First-principles data

Within r2SCAN shifted to the HSE06 gap, BaSr11Al4O16F4 (space group P422) is found to have a refractive index perpendicular to the c axis at 589 nm of 1.79 and a refractive index at 589 nm for light polarized along c of 1.77.

Within r2SCAN shifted to the HSE06 gap, GaMo4Se8 (space group R3m) is found to have a refractive index perpendicular to the c axis at 589 nm of 3.78 and a refractive index at 589 nm for light polarized along c of 3.90.

Na4PaF10 (space group P4/m, #83) was studied in r2SCAN shifted to the HSE06 gap, where its refractive index perpendicular to the c axis at 589 nm equals 1.46 and its refractive index at 589 nm for light polarized along c equals 1.60.

Within r2SCAN+rVV10 shifted to the HSE06 gap, C2H6BaN8O4 (space group C2/c, #15) is found to have a refractive index for 589 nm light polarised parallel to the b-axis of 1.57, a n at 589 nm along the indicatrix axis 27° from the crystallographic c axis of 1.78 and a refractive index n at 44° from [100] (λ = 589 nm) of 1.84.

K2PaF7 (space group C2/c) was studied in r2SCAN shifted to the HSE06 gap + SOC, where its n at 589 nm along the indicatrix axis 6° from the crystallographic c axis equals 1.53, its refractive index for 589 nm light polarised parallel to the b-axis equals 1.56 and its refractive index at 589 nm nearly normal to the bc plane equals 1.57.

Within r2SCAN+rVV10 shifted to the HSE06 gap, Tl3Ce3PaS8 (space group R-3m, #166) is found to have a refractive index perpendicular to the c axis at 589 nm of 2.40 and a refractive index at 589 nm for light polarized along c of 2.44.

Within r2SCAN+rVV10 shifted to the HSE06 gap, CuInGeSe4 (space group I-4, #82) is found to have a refractive index perpendicular to the c axis at 589 nm of 3.24 and a refractive index at 589 nm for light polarized along c of 3.37.

CH2CoO3 (space group R-3, #148) was studied in r2SCAN+U+rVV10 shifted to the HSE06 gap, where its refractive index perpendicular to the c axis at 589 nm equals 1.62 and its refractive index at 589 nm for light polarized along c equals 1.68.

Within r2SCAN+rVV10 shifted to the HSE06 gap, YAlSe3 (space group Ama2) is found to have a refractive index along the a axis at 589 nm of 2.52, a refractive index for 589 nm light polarised parallel to the b-axis of 2.42 and a refractive index at 589 nm for light polarized along c of 2.53.

Within r2SCAN+rVV10 shifted to the HSE06 gap, V2O5 (space group P21/c) is found to have a refractive index for 589 nm light polarised parallel to the b-axis of 2.41, a n at 589 nm along the indicatrix axis 52° from the crystallographic c axis of 2.46 and a refractive index n at 29° from [100] (λ = 589 nm) of 2.59. Experimentally, V2O5 (Pmmn) has a refractive index of 2.42.

Within r2SCAN shifted to the HSE06 gap + SOC, Li2ZnAt4 (space group I-42m, #121) is found to have a refractive index perpendicular to the c axis at 589 nm of 2.31 and a refractive index at 589 nm for light polarized along c of 2.30.

Within r2SCAN shifted to the HSE06 gap, ordered Na0.5Li0.5NbSe2 (space group P-3m1, #164) is found to have a refractive index perpendicular to the c axis at 589 nm of 5.34 and a refractive index at 589 nm for light polarized along c of 3.62.